crystal & case & theory & remark & basal-plane high-frequency permittivity ε$_{∞}$,11, 3 ∥ c & high-frequency dielectric constant parallel to the c axis \\
\hline
AlN (wurtzite), Zr content 6.25% of cation sites, compensating cation vacancies 2.08% of cation sites & (0001) film, equibiaxial strain +2%, one SQS realization, cell contents Al$_{44}$Zr$_{3}$N$_{48}$ & r2SCAN & the same calculation in r2SCAN+rVV10 missed its lab check & 4.48 & 4.67 \\
wurtzite GaN with Zn on 16.7% of the cation sites and Hf on 16.7% of the cation sites & (0001) film at 0% biaxial strain, one quasi-random Ga32Zn8Hf8N48 cell & r2SCAN & the same calculation in r2SCAN+rVV10 missed its lab check & 5.89 & 6.08 \\
wurtzite AlN co-doped with Mg (8.33% of cation sites) and Hf (8.33% of cation sites) & (0001) film, equibiaxial strain -2%, one SQS realization, cell contents Al$_{40}$Mg$_{4}$Hf$_{4}$N$_{48}$ & LDA & the same calculation in r2SCAN+rVV10 missed its lab check & 4.79 & 5.09 \\
wurtzite GaN co-doped with Sr (4.17% of cation sites) and Si (4.17% of cation sites) & fully relaxed, single Ga$_{44}$Sr$_{2}$Si$_{2}$N$_{48}$ SQS & LDA & the same calculation in r2SCAN+rVV10 missed its lab check & 5.74 & 5.90 \\
w-AlN with 8.33% P on the anion sublattice & Al$_{48}$P$_{4}$N$_{44}$ periodic cell, no epitaxial constraint, relaxed lattice & r²SCAN+rVV10 & this method missed its lab check & 4.60 & 4.91 \\
Zn$_{0.67}$Mg$_{0.33}$O (wurtzite), Y content 8.33% of cation sites, compensating cation vacancies 4.17% of cation sites & fully relaxed, single Zn$_{26}$Mg$_{16}$Y$_{4}$O$_{48}$ SQS & HSE06 & the same calculation in r2SCAN+rVV10 missed its lab check & 3.32 & 3.39 \\
wurtzite AlN co-doped with Zn (25% of cation sites) and W (8.33% of cation sites) & fully relaxed, single Al$_{32}$Zn$_{12}$W$_{4}$N$_{48}$ SQS & r²SCAN+rVV10 & this method missed its lab check; the gap is narrow, which makes responses unsure & 5.67 & 5.83 \\
Lu-substituted wurtzite GaN (8.33% cation-site substitution) & (0001) film, equibiaxial strain +2%, one SQS realization, cell contents Ga$_{44}$Lu$_{4}$N$_{48}$ & PBEsol & the same calculation in r2SCAN+rVV10 missed its lab check & 6.19 & 6.27 \\
Sc-substituted wurtzite AlN (4.17% cation-site substitution) & fully relaxed, single Al$_{46}$Sc$_{2}$N$_{48}$ SQS & HSE06 & the same calculation in r2SCAN+rVV10 missed its lab check & 4.21 & 4.39 \\
Ga-substituted wurtzite Al$_{0.67}$Sc$_{0.33}$N (25% cation-site substitution) & fully relaxed, single Al$_{20}$Sc$_{16}$Ga$_{12}$N$_{48}$ SQS & r²SCAN+rVV10 & this method missed its lab check & 5.25 & 5.47 \\
wurtzite GaN with Mg on 16.7% of the cation sites and Si on 16.7% of the cation sites & stress-free, one quasi-random Ga32Mg8Si8N48 cell & HSE06 & the same calculation in r2SCAN+rVV10 missed its lab check & 4.79 & 4.93 \\
Ca-substituted wurtzite ZnO (8.33% cation-site substitution) & (0001) film, equibiaxial strain 0%, one SQS realization, cell contents Zn$_{44}$Ca$_{4}$O$_{48}$ & LDA & the same calculation in r2SCAN+rVV10 missed its lab check & 4.72 & 4.80 \\
w-ZnO with 2.08% S on the anion sublattice & Zn$_{48}$O$_{47}$S periodic cell, no epitaxial constraint, relaxed lattice & LDA & the same calculation in r2SCAN+rVV10 missed its lab check & 5.10 & 5.17 \\
Zn$_{0.67}$Mg$_{0.33}$O (wurtzite), Al content 12.5% of cation sites, compensating cation vacancies 6.25% of cation sites & fully relaxed, single Zn$_{23}$Mg$_{16}$Al$_{6}$O$_{48}$ SQS & LDA & the same calculation in r2SCAN+rVV10 missed its lab check & 3.64 & 3.73 \\
wurtzite AlN co-doped with Ga (8.33% of cation sites) and Y (8.33% of cation sites) & fully relaxed, single Al$_{40}$Ga$_{4}$Y$_{4}$N$_{48}$ SQS & PBEsol & the same calculation in r2SCAN+rVV10 missed its lab check & 4.98 & 5.14 \\
wurtzite AlN co-doped with Li (8.33% of cation sites) and Hf (16.7% of cation sites) & fully relaxed, single Al$_{36}$Hf$_{8}$Li$_{4}$N$_{48}$ SQS & PBEsol & the same calculation in r2SCAN+rVV10 missed its lab check & 5.20 & 5.49 \\
wurtzite AlN co-doped with Zn (16.7% of cation sites) and Zr (16.7% of cation sites) & (0001) film, equibiaxial strain +1%, one SQS realization, cell contents Al$_{32}$Zn$_{8}$Zr$_{8}$N$_{48}$ & LDA & the same calculation in r2SCAN+rVV10 missed its lab check & 5.69 & 5.92 \\
wurtzite AlN with Fe on 4.17% of the cation sites & stress-free, one quasi-random Al46Fe2N48 cell & r²SCAN+rVV10 & this method missed its lab check & 4.38 & 4.59 \\
La-substituted wurtzite Al$_{0.75}$Sc$_{0.25}$N (8.33% cation-site substitution) & fully relaxed, single Al$_{32}$Sc$_{12}$La$_{4}$N$_{48}$ SQS & HSE06 & the same calculation in r2SCAN+rVV10 missed its lab check & 4.99 & 5.12 \\
wurtzite GaN with Lu on 16.7% of the cation sites & (0001) film at +1% biaxial strain, one quasi-random Ga40Lu8N48 cell & r²SCAN+rVV10 & this method missed its lab check & 5.70 & 5.80 \\
wurtzite AlN with Y on 33.3% of the cation sites & (0001) film at -1% biaxial strain, one quasi-random Al32Y16N48 cell & LDA & the same calculation in r2SCAN+rVV10 missed its lab check & 5.63 & 5.71 \\
wurtzite AlN co-doped with Hf on 2.08% of cation sites and C on 2.08% of anion sites & fully relaxed, single Al$_{47}$HfCN$_{47}$ SQS & PBEsol & the same calculation in r2SCAN+rVV10 missed its lab check & 4.67 & 4.95 \\
In-substituted wurtzite GaN (8.33% cation-site substitution) & (0001) film, equibiaxial strain +1%, one SQS realization, cell contents Ga$_{44}$In$_{4}$N$_{48}$ & r2SCAN & the same calculation in r2SCAN+rVV10 missed its lab check & 5.64 & 5.72 \\
B-substituted wurtzite Al$_{0.67}$Sc$_{0.33}$N (2.08% cation-site substitution) & fully relaxed, single Al$_{31}$Sc$_{16}$BN$_{48}$ SQS & PBEsol & the same calculation in r2SCAN+rVV10 missed its lab check & 5.44 & 5.77 \\
wurtzite Al$_{0.75}$Sc$_{0.25}$N co-doped with Zn on 2.08% of cation sites and O on 2.08% of anion sites & fully relaxed, single Al$_{35}$Sc$_{12}$ZnN$_{47}$O SQS & HSE06 & the same calculation in r2SCAN+rVV10 missed its lab check & 4.60 & 4.78 \\
Ga-substituted wurtzite Al$_{0.67}$Sc$_{0.33}$N (50% cation-site substitution) & fully relaxed, single Ga$_{24}$Sc$_{16}$Al$_{8}$N$_{48}$ SQS & r2SCAN & the same calculation in r2SCAN+rVV10 missed its lab check & 5.52 & 5.72 \\
wurtzite AlN with Mg on 8.33% of the cation sites and Si on 8.33% of the cation sites & (0001) film at -2% biaxial strain, one quasi-random Al40Mg4Si4N48 cell & PBEsol & the same calculation in r2SCAN+rVV10 missed its lab check & 4.52 & 4.82 \\
wurtzite Al0.75Sc0.25N with Ga on 16.7% of the cation sites & stress-free, one quasi-random Al28Sc12Ga8N48 cell & LDA & the same calculation in r2SCAN+rVV10 missed its lab check & 5.33 & 5.58 \\
Gd-substituted wurtzite AlN (33.3% cation-site substitution) & (0001) film, equibiaxial strain +2%, one SQS realization, cell contents Al$_{32}$Gd$_{16}$N$_{48}$ & PBEsol & the same calculation in r2SCAN+rVV10 missed its lab check & 5.96 & 6.05 \\
La-substituted wurtzite GaN (8.33% cation-site substitution) & (0001) film, equibiaxial strain -3%, one SQS realization, cell contents Ga$_{44}$La$_{4}$N$_{48}$ & PBEsol & the same calculation in r2SCAN+rVV10 missed its lab check & 6.17 & 6.58 \\
Be-substituted wurtzite ZnO (8.33% cation-site substitution) & (0001) film, equibiaxial strain -1%, one SQS realization, cell contents Zn$_{44}$Be$_{4}$O$_{48}$ & r2SCAN & the same calculation in r2SCAN+rVV10 missed its lab check & 4.12 & 4.24 \\
AlN (wurtzite), Zr content 6.25% of cation sites, compensating cation vacancies 2.08% of cation sites & fully relaxed, single Al$_{44}$Zr$_{3}$N$_{48}$ SQS & PBEsol & the same calculation in r2SCAN+rVV10 missed its lab check & 4.83 & 5.10 \\